Calculated properties

crystal  symmetry  system  method  remark  conduction band minimum below the vacuum level [eV]
(010)-oriented wurtzite-derived beryllium silicon nitride surface  -  film 5.7 angstroms in thickness  rSCAN  -  2.31
SbGaSe₂Te  Pm  2D sheet, 1L nanosheet  HSE06+D3  doubtful  4.74
ZnVO3  P-1  (001) surface, 15.0 Å film  PBEsol  -  4.53
(010)-oriented AuAlS₂ surface  P2/c  film 3.5 angstroms in thickness  HSE03  -  3.21
Ge₆SnSe₈  -  neutral Ge vacancy in a sheet, calculated in a cell of 30 atoms  r2SCAN  -  4.79
Rb4OBr2  I4/mmm  (100) surface, 5.4 Å film  PBEsol  -  1.40
Al6AsSb5  C2  (100) surface, 12.9 Å film  HSE12  -  4.00
(010)-oriented YHOSe surface  P2₁/m  film 17.8 angstroms in thickness  r2SCAN+D3(BJ)  -  2.25
SbS₂  C2/m  2D sheet, 2 layers thick  HSEsol  -  3.33
(010)-oriented Ca₆SeTe₅ surface  C2/m  film 6.6 angstroms in thickness  PBEsol  -  3.06
(001)-oriented pyrite-type iron ditelluride surface  Pa3̄  film 6.2 angstroms in thickness  LDA  -  4.72
silicon carbide  -  2D sheet  PBEsol  -  2.58
Zr2Sn3S7Se3  Cm  sheet, 1 layer  rVV10  -  5.51
RbScS2  R-3m  (11-20) surface, 5.7 Å film  HISS  -  1.93
IrAsTe  -  (010) slab, roughly 12 Å in thickness, outermost Te sites occupied by S  PBEsol  -  4.78
(112̄0)-oriented Cd₄ZnS₄Se surface  R3m  film 4.1 angstroms in thickness  r2SCAN  -  3.66